Crystal  Symmetry  Case  Theory  Remark  Principal component of A(¹⁷⁷Hf) with the smallest absolute value [MHz]  ¹⁷⁷Hf HFC principal value A_ii (second largest in magnitude) [MHz]  ¹⁷⁷Hf A-tensor eigenvalue of largest magnitude [MHz]
monoclinic HfO2  P21/c  vacancy of O next to a vacancy of O, charge +1, spin 1/2, on the O site with 4 Hf at a mean 2.20 Å and the O site with 3 Hf at a mean 2.08 Å, about C1 symmetry, nucleus: Hf with 5 O at 2.03 to 2.23 Å, 3.43 Å from the atom with the most spin  HSE  hardly checked against measurements for such a metal; the orbital term is left out, and may be large; the isotropic part lacks core polarization  2.01  -20.0  -27.4